Computed values

1. amorphous 34.2Ta2O5·65.8ZrO2: r2SCAN (remark: a learned potential made the glass) zero-frequency dielectric constant 20.087
2. melt-quenched amorphous indium-gallium-zinc-oxygen (14.3 at.% In, 14.3 at.% Ga, 14.3 at.% Zn and 57.1 at.% O), platinum interstitial defect, mean over sites: HSE06 (remark: this method failed its lab check; a learned potential made the glass; only 2 of 6 sites gave a value) effective correlation energy U_eff at q = 0 1.23 eV
3. amorphous Si58B42 oxynitride with 18% N: r²SCAN+rVV10 (remark: a learned potential made the glass) longitudinal acoustic velocity 5.99 km s⁻¹, transverse sound velocity 3.46 km s⁻¹
4. a-(Ta2O5)0.905(BaO)0.095: r²SCAN+rVV10 (remark: a learned potential made the glass) volumetric mass density 7.405 g cm⁻³, E-modulus 87.575 GPa, average coordination number of the cations 5.859, average distance between bonded atoms 2.030 Å, ΔE_f -3.049 eV per atom
5. a-Si0.63Al0.37O1.232N0.389: r²SCAN+rVV10 (remark: a learned potential made the glass) harmonic c_V at 100 K 0.227 J/g·K, harmonic c_V at 150 K 0.386 J/g·K, harmonic c_V at 200 K 0.525 J/g·K, harmonic c_V at 250 K 0.643 J/g·K, harmonic c_V at 300 K 0.741 J/g·K, harmonic c_V at 400 K 0.886 J/g·K
6. amorphous 45.4ZrO2·25.8HfO2·25.8TiO2·3.1Ta2O5: r2SCAN (remark: a learned potential made the glass) zero-frequency dielectric constant 22.284
7. a-(In2O3)0.835(ZnO)0.165: r2SCAN (remark: a learned potential made the glass) zero-frequency dielectric constant 15.690
8. amorphous Sc49Zr30Hf21 oxide: r²SCAN+rVV10 (remark: a learned potential made the glass; this method failed its lab check; its conductivities tend to be low) k_AF (T = 600 K) 1.19 W/(m K)